Compound	Symmetry	Theory	Modulus of rigidity [GPa]	Young modulus [GPa]
C1 Hf2 N1	P4/mmm, tetragonal	r2SCAN	205	490
Hg4 Mg1 Se5	I-4, tetragonal	r2SCAN+rVV10	13	37